* polar orthorhombic hafnium oxide (Pca2<sub>1</sub>), Ca incorporated on the Hf sublattice, substituted fraction x = 1/8: r²SCAN+rVV10 net spin magnetic moment per cell 2 μ_B, largest atomic spin magnetic moment 0.489 μ_B
* wurtz-stannite Cu<sub>2</sub>HgSiS<sub>4</sub>, Ru incorporated on the Cu sublattice, substituted fraction x = 1/8: r²SCAN+rVV10 net spin magnetic moment per cell 3 μ_B, largest atomic spin magnetic moment 1.875 μ_B
* Rb<sub>2</sub>MnBr<sub>4</sub> (I4/mmm), Se incorporated on the Br sublattice (next to 1 Mn), substituted fraction x = 1/16: r²SCAN+rVV10 net spin magnetic moment per cell 1 μ_B, largest atomic spin magnetic moment 4.522 μ_B
* SrBiNO<sub>5</sub> (P1), Sn incorporated on the Bi sublattice, substituted fraction x = 1/4: DFT-PBEsol (remark: doubtful: it relaxed to a cell whose proportions differ from the given one's by over 8%) net spin magnetic moment per cell 1 μ_B, largest atomic spin magnetic moment 0.132 μ_B
* Zr<sub>2</sub>TiS<sub>6</sub> (P-3m1), P incorporated on the S sublattice (site 2 of 3), substituted fraction x = 1/24: r²SCAN+D3(BJ)-ATM (remark: doubtful: the moment doesn't fit the electron count, so bands are partly filled on this k-mesh) net spin magnetic moment per cell 0.555 μ_B, largest atomic spin magnetic moment 0.134 μ_B
* yttrium fluoroselenide (P4/nmm), neutral F vacancy, 24-atom host supercell: DFT-PBEsol (remark: doubtful: the moment doesn't fit the electron count, so bands are partly filled on this k-mesh) net spin magnetic moment per cell 0.778 μ_B, largest atomic spin magnetic moment 0.046 μ_B
* InGaZnO4 (R3m), Ir substituting for Ga, 1 in 4: DFT-PBEsol net spin magnetic moment per cell 2.031 μ_B
* NaGeBiTe<sub>3</sub> (P3m1), neutral interstitial Bi, 24-atom host supercell: DFT (r2SCAN) (remark: doubtful: the moment doesn't fit the electron count, so bands are partly filled on this k-mesh) net spin magnetic moment per cell 0.577 μ_B, largest atomic spin magnetic moment 0.080 μ_B
* LiB<sub>6</sub>C (Amm2), Be incorporated on the Li sublattice, substituted fraction x = 1/8: DFT (r2SCAN) (remark: doubtful) net spin magnetic moment per cell 0.111 μ_B, largest atomic spin magnetic moment 0.016 μ_B
* H<sub>2</sub>VSeO<sub>5</sub> (P-1), S incorporated on the O sublattice (next to 1 Se and 2 V), substituted fraction x = 1/20: DFT (LDA) net spin magnetic moment per cell 4 μ_B, largest atomic spin magnetic moment 1.111 μ_B
* Cs2TeO3 (P3), Ga substituting for Te, 1 in 6: DFT (r2SCAN) net spin magnetic moment per cell 1 μ_B, largest atomic spin magnetic moment 0.287 μ_B
* ordered Hg<sub>0.125</sub>Zn<sub>0.875</sub>S<sub>0.5</sub>Te<sub>0.5</sub> (P3m1), neutral Zn vacancy (site 4 of 7), 48-atom host supercell: DFT-PBEsol (remark: doubtful) net spin magnetic moment per cell 0.214 μ_B, largest atomic spin magnetic moment 0.020 μ_B
* WMo3Se8 (P-6m2), Sb substituting for W, 1 in 4: rVV10 net spin magnetic moment per cell 0.999 μ_B, largest atomic spin magnetic moment 0.189 μ_B
* magnesium aluminate (Cmcm), C incorporated on the O sublattice (next to 3 Al), with 2.5% carbon: AK13 net spin magnetic moment per cell 1.998 μ_B, largest atomic spin magnetic moment 0.809 μ_B
* AgCu<sub>2</sub>PSe<sub>4</sub> (I-42m), Mn incorporated on the Cu sublattice, substituted fraction x = 1/8: PBEsol+SOC net spin magnetic moment per cell 4.072 μ_B, largest atomic spin magnetic moment 3.843 μ_B, maximum magnitude of the site-projected orbital moment 0.039 μ_B
* gadolinium vanadate (I4<sub>1</sub>/amd), Br incorporated on the O sublattice, substituted fraction x = 1/24: DFT (r2SCAN) net spin magnetic moment per cell 43 μ_B, largest atomic spin magnetic moment 6.940 μ_B
* KNaWO<sub>2</sub>F<sub>4</sub> (P4/nmm), N incorporated on the O sublattice (site 1 of 2), with 12.5% nitrogen: DFT (r2SCAN) net spin magnetic moment per cell 1 μ_B, largest atomic spin magnetic moment 0.515 μ_B
* NaCN<sub>4</sub>H<sub>3</sub>O (Pmma), B incorporated on the C sublattice, substituted fraction x = 1/4: rev-vdW-DF2 net spin magnetic moment per cell 1 μ_B, largest atomic spin magnetic moment 0.144 μ_B
* HoH3O3 (P63/m), neutral Ho vacancy, 28-atom cell: DFT-PBEsol net spin magnetic moment per cell 15 μ_B, largest atomic spin magnetic moment 4.133 μ_B
* monoclinic aluminum niobate (C2/m), Sn incorporated on the Nb sublattice, with 16.7% tin: DFT (r2SCAN) net spin magnetic moment per cell 1 μ_B, largest atomic spin magnetic moment 0.685 μ_B
* triclinic strontium magnesium molybdate, P incorporated on the O sublattice (site 1 of 3), substituted fraction x = 1/18: DFT-PBEsol net spin magnetic moment per cell 1 μ_B, largest atomic spin magnetic moment 0.422 μ_B
* MgZrNb<sub>2</sub>O<sub>8</sub> (P2), Y incorporated on the Zr sublattice, substituted fraction x = 1/4: optPBE-vdW net spin magnetic moment per cell 0.999 μ_B, largest atomic spin magnetic moment 0.158 μ_B
* β-strontium orthosilicate, Re incorporated on the Sr sublattice (17-fold site), substituted fraction x = 1/16: DFT (r2SCAN) net spin magnetic moment per cell 3 μ_B
* GaAl3P2As2 (R3m), neutral Ga vacancy, 32-atom cell: DFT (LDA) (remark: doubtful) net spin magnetic moment per cell 0.132 μ_B, largest atomic spin magnetic moment 0.027 μ_B